[r2SCAN] ordered Sn0.25Ge0.75O2 (0001) surface [No. 154]: surface energy = 1.13 J/m2